First-principles data

| Crystal | Symmetry | Case | Method | Result |
|---|---|---|---|---|
| rubidium barium oxide (Rb2BaO2) | #164 | - | r²SCAN+rVV10 | formation energy -1.76 eV atom⁻¹ |
| monoclinic FeAsO4 | P21/c | - | HSE06 | calculated direct band gap 4.17 eV |
| Cs6W2O9 | Fm-3m | - | r²SCANh | mean atomic volume 26.8 Å³/atom |
| manganese iron silicide (MnFe5Si4) | #166 | element: Fe | r²SCAN | maximum isomer shift difference Δδ between ⁵⁷Fe sites 0.09 mm/s; ⁵⁷Fe Mössbauer quadrupole splitting ΔE_Q 0.36 mm/s |
| intermetallic BaPd | #225 | - | r²SCAN+rVV10 | calculated density 6.25 g/cm³; E_coh per atom 3.76 eV atom⁻¹; density of states at the Fermi level 0.026 per eV per atom |
| Gd16Si8O37 | #1 | - | r²SCAN | formation energy -3.47 eV atom⁻¹ |
| hafnium zirconium silicide (Hf3ZrSi2) | #42 | ion: Si, by: vacancy, directions: 1 | r²SCAN (on a learned potential's structures, which DFT didn't relax again where its forces were small, with any size correction from that potential's own relaxations) | V_Si hopping barrier E_mig for the easiest percolating pathway 1.68 eV |
| tantalum niobium oxide (TaNb38O40) | #1 | - | r²SCAN | formation energy -2.22 eV atom⁻¹ |
| tantalum platinum carbide (Ta2PtC) | #194 | rich: C | r²SCAN | γ (most stable face and termination, C-rich limit) 2.06 J/m^2; WF of the most easily formed facet in its most stable termination at the carbon-rich chemical potential limit 4.35 eV |
| Na6WN4 | P42/nmc | - | r²SCAN | incompressibility 59 GPa |
| KC3ON4H | #15 | - | r²SCAN | mean atomic volume 11.7 Å³/atom |
| BiGaHf2Ti4O16 | P2/c | - | r²SCAN+rVV10 | formation energy -3.00 eV atom⁻¹ |